First-principles data

When Mg5Sc3 (I4/mmm) is calculated with PBEsol, the B_0 is 48 GPa.

We ran SevenNet-0 (machine-learned potential) on ScHf3O2S2 (P3m1) (remark: doubtful: it relaxed to a cell whose proportions differ from the given one's by over 8%) and found that its B_0 is 169 GPa.